intermetallic SrMgZnGa₂ (I-4m2, No. 119) (under biaxial strain of +0.75% in the (110) plane) was studied in rev-vdW-DF2, where its volume equals 22.2 A^3/atom.
Within MACE-MPA-0 (machine-learned potential), VCrC (P3m1) (on the lattice of HfCrC) is found to have a lowest optical-branch frequency at the BZ center (negative for an imaginary mode) of 171.8 cm^-1.
Within HSE, NaGeO₆I (P312, No. 149) is found to have a calculated electronic band gap of 4.72 eV.
intermetallic Ti₆Cd₂Cu (Fmmm, No. 69) was studied in HSE, where its calculated electronic band gap equals 0.00 eV.
Within DD-RSH-CAM, Al₂NP (Pmc2₁, No. 26) (8 GPa) is found to have a calculated electronic band gap of 1.48 eV.
Within r²SCAN, MgHgTh2N4 (Pmm2) (remark: without LO-TO splitting) is found to have a maximum zone-center phonon frequency (no LO-TO splitting) of 563 cm^-1.
intermetallic Zr₂MoRu (Fm-3m, No. 225) was studied in optB88-vdW, where its density of states N(E) averaged over approximately E_F ± 0.2 eV equals 1.083 states/eV per atom and its ⟨v_F⟩ equals 4.486 10⁵ m/s.
zinc bismuth phosphide (ZnBiP) (I2₁2₁2₁, No. 24) was studied in GGA-PBEsol, where its volume equals 22.8 A^3/atom.
Sr2ZnCd3Ga2Si2 (C2) was studied in HSE, where its volume equals 22.3 A^3/atom.
magnesium tin zinc oxide (Mg₃Sn₂ZnO₆) (Pm, No. 6) was studied in r2SCAN+rVV10 (remark: without LO-TO splitting), where its maximum zone-center phonon frequency (no LO-TO splitting) equals 566 cm^-1.
Within MACE-MPA-0 (machine-learned potential), intermetallic Ta₂Nb₅ (R-3m, No. 166) is found to have a volume of 18.3 A^3/atom.
CaMgZn2Al2 (P-3m1) (on the lattice of BaMgZn2Al2) was studied in GGA-PBEsol, where its room-temperature resistivity equals 25.7 μΩ·cm.
Within mTASK, magnesium zinc fluoride (MgZn₂F₆) (P-31m, No. 162) is found to have a directionally averaged hole effective mass (harmonic mean) of 2.526 mₑ.
Within HSE, MgAg₂SiTe₄ (I-4, No. 82) is found to have a calculated E_g^dir of 1.803 eV and a directionally averaged hole effective mass (harmonic mean) of 0.390 mₑ.
Within GGA-PBEsol, AlBP2 (P-4m2) (+1% biaxial strain in the (001) plane) is found to have a lowest optical-branch frequency at the BZ center (negative for an imaginary mode) of 180.9 cm^-1, a κ_l,avg (300 K) of 81.88 W m⁻¹ K⁻¹, a lattice thermal conductivity perpendicular to the c axis at 300 K of 87.72 W m⁻¹ K⁻¹, a c-axis lattice thermal conductivity at 300 K of 70.18 W m⁻¹ K⁻¹ and an isotropic average of the lattice thermal conductivity tensor at 300 K in the absence of isotopic disorder of 83.02 W m⁻¹ K⁻¹.
TaTiSiC₃ (P3m1, No. 156) was studied in HISS, where its calculated electronic band gap equals 0.00 eV.